Calculated properties

the reaction Ni(Cp)* → Ni* + (Cp)* on Ni-terminated δ-Ni2Si(100) (axes b < a < c) was studied in rev-vdW-DF2 (remark: the saddle has no imaginary mode on a rigid slab), where its TS Ni···C distance (bond cleavage) equals 2.86 Å, its net charge on the adsorbate at the saddle point (Bader partitioning) equals -0.36 e and its zero-point energy correction to the forward activation energy equals 0.00 eV.
the reaction Ni(Cp)* → Ni* + (Cp)* on Ni(111) was studied in rev-vdW-DF2, where its TS Ni···C distance (bond cleavage) equals 2.63 Å, its abs(ν_imag) at the TS, rigid slab equals 70 cm^-1, its net charge on the adsorbate at the saddle point (Bader partitioning) equals -0.27 e and its zero-point energy correction to the forward activation energy equals -0.09 eV.